Computed values

When LiAlTe2 [#122] is calculated with DD-RSH-CAM with spin-orbit coupling, the calculated energy gap is 3.31 eV. When Mg6GeO8 [#225] is calculated with DFT-HSE06, the calculated energy gap is 6.18 eV.